Simulation summary

- MgCdSn2O6 [Cm, monoclinic], -3% uniaxial deformation along [100]: PBE longest O bond length in the first coordination shell 2.241 angstrom, mean transverse normal strain 0.950 %